Computed values

DFT-r2SCAN gives tetragonal MgMnCu4Al2 in P4/mmm, no. 123 a Mn magnetic moment of 3.76 Bohr magnetons.

r2SCAN+U predicts that orthorhombic LaBiMn2O6 in Pmc2_1, no. 26 has a Mn magnetic moment of 3.37 Bohr magnetons.

DFT-r2SCAN gives tetragonal LiNpN2 in I4_1/amd, no. 141 a Np magnetic moment of 1.97 Bohr magnetons and a N magnetic moment of -0.19 Bohr magnetons.

r2SCAN+rVV10 predicts that monoclinic KBeTiTe3 in P2_1/m, no. 11 has a Ti magnetic moment of 0.91 Bohr magnetons.

DFT-r2SCAN gives orthorhombic Mn3Ir in Pmmn, no. 59 an Ir magnetic moment of 0.20 Bohr magnetons.

r2SCAN+rVV10 gives C17H13ClCuN4O4 in P-1 a Cu magnetic moment of 0.65 Bohr magnetons.

r2SCAN+rVV10 predicts that rhombohedral K3Na3ScBr8 in R-3m, no. 166 has a Sc magnetic moment of 0.71 Bohr magnetons.

r2SCAN+rVV10 gives monoclinic Cs2Y2PaSe6 in C2/m, no. 12 a Pa magnetic moment of 0.97 Bohr magnetons.